Calculated properties

Cd6S5Te [R3, No. 146]; WC; orientationally averaged effective hole mass (harmonic average): 0.322 mₑ
C5N4 [R3c, No. 161], biaxial ε∥ = +2%, (11-20) plane; HSE12; computed minimum direct energy gap: 8.198 eV; median optical excitation energy: 10.84 eV
CdRuNi2C [P4/mmm, No. 123], uniaxial strain ∥ [100]: +3%; DFT (r2SCAN); c-axis lattice parameter: 3.954 Å; D_calc: 9.363 g/cm3; average nearest-neighbor distance: 2.115 Å; minimum first-shell distance around Cd: 2.756 Å; distance from cadmium to the furthest atom in its first coordination sphere: 2.814 Å; average strain perpendicular to the loading direction: -0.816 %
GaAl5N5Sb [P3m1, No. 156], biaxial ε∥ = +1.5%, (0001) plane; r2SCAN+rVV10; (0001) out-of-plane strain: -0.633 %
P [R-3m], +1.2% uniaxial strain along [0001]; HSE06+D3; average strain perpendicular to the loading direction: 0.017 %
TaW4MoP6 [P3m1, No. 156]; PET-MAD-S 1.6 (machine-learned potential); frequency of the lowest Γ-point optical mode (negative values denote imaginary frequencies): -38.64 cm^-1
Ag3TeSe4 [Pm-3m], C2/m order with 50% unlike pairs; PET-OMAD-S (machine-learned potential); Hill shear modulus: 15.92 GPa; modulus of elasticity (Hill average): 44.89 GPa; maximum phonon frequency at Γ (simulation cell): 163.4 cm^-1; relative energy vs. the C2/m ordering with 42% heteroatomic pairs: 19.13 meV per atom; Hill-averaged Poisson ratio: 0.410
BeAg2F4 [I-42m, No. 121]; DFT (PBEsol); median optical excitation energy: 8.249 eV
FeCo4Ni8 [C2/m, No. 12]; DFT (PBEsol); atomic volume: 10.5 Å^3/atom
Nb5Ni2 [I4/mmm], on the lattice of Nb5Pd2; DFT (r2SCAN); average nearest-neighbor distance: 2.765 Å; Ni-site bond length averaged over the 14 nearest neighbours: 2.897 Å
Co3Pt3Cu [Cm, No. 8]; hybrid DFT (HSE06) (remark: doubtful: the run may have ended in a false, metastable or unconverged electronic or spin state); net magnetization: 1.00 μB/atom
fergusonite LaNbO4; DFT (PBEsol) (remark: doubtful: the cell's symmetry or starting geometry may have kept it from a lower structure); CBM effective mass: 2.28 mₑ